MnRh2Al3 (#123) (+0.75% (001) biaxial strain) was studied in HISS, where its calculated band gap equals 0.00 eV.
Au2ZnGeTe4 (#82) was studied in HISS+SOC, where its calculated smallest direct gap equals 0.202 eV.
Cu2CdSnS2Te2 (#42) was studied in DFT-PBEsol (remark: without LO-TO splitting), where its highest zone-center phonon equals 286 cm-1.
Within HSE03, BaMgAu2 (#166) is found to have a volume of 27.5 Å³/atom.
Within DD-r2SCANH, AsGaO2S (P4mm) is found to have a calculated smallest direct gap of 3.011 eV.
Cd2OTe (#122) was studied in DFT (LDA), where its formation energy equals -0.71 eV/atom.
Within DFT-r2SCAN, CaHfNbIr2 (#119) is found to have a formation energy of -0.69 eV/atom.
Cs2Na2HgSb2 (#166) was studied in DD-PBE0, where its calculated band gap equals 1.64 eV.
Within DFT-r2SCAN, CdCu2GeTeSe3 (#8) (lattice parameters set to MgCu2GeTeSe3 values) is found to have a mean distance to the nearest neighbour of 2.448 Å and a mean distance from the Cd site to its 4 nearest neighbours of 2.692 Å.
In4P3Sb (Amm2) (-0.75% biaxial strain in the (100) plane) was studied in PET-MAD-S 1.6 (machine-learned potential) (remark: without LO-TO splitting), where its highest zone-center phonon equals 312 cm-1.
Ba3Ti2S6 (I4/mmm) was studied in DFT-r2SCAN (remark: doubtful), where its volume equals 25.8 Å³/atom.
Within DFT-PBEsol, Ta2W3V4 (#164) (remark: without LO-TO splitting) is found to have a highest zone-center phonon of 266 cm-1.
Within DFT-PBEsol, CoPdNi2 (#123) is found to have an elastic constant C12 of 169.3 GPa, an elastic constant C13 of 177.0 GPa, an elastic constant C33 of 302.4 GPa, an elastic constant C44 of 138.1 GPa, a largest spin moment on one atom of 1.841 μB and a Poisson's ratio (Hill average) of 0.299.
L12-ordered Fe3Pt (+1.2% (110) biaxial strain) was studied in DFT-HSE06, where its lowest optical phonon at the zone centre (negative if imaginary) equals 86.00 cm⁻¹.
Within DFT-HSE06, Li2Al (#63) (remark: without LO-TO splitting) is found to have a highest zone-center phonon of 403 cm-1.
Within DFT-PBEsol, Rb2SeCl4IBr (#107) is found to have a volume of 30.7 Å³/atom.